First-principles data

1. Ta at the Σ3 (111)[1-10] symmetric tilt grain boundary in bcc W, one solute atom per 0.70 nm²: RPBE (remark: only its sign in r2SCAN was checked against measurements) solute-induced change in the work of separation per solute atom in the Rice-Wang model, lowest-energy site on either fracture surface (negative = embrittling) 0.08 eV
2. tetragonal CuAl2 (space group I4/mcm, no. 140), randomly distributed Ge_Al substitutional defects, 11.9 per 100 lattice sites, or 18% of the Al sites, atoms at rest, averaged over directions: PBEsol + Kubo-Greenwood ρ0 13.2 μΩ cm, ratio of residual resistivity ρ0 to defect content 1.1 μΩ cm per % of sites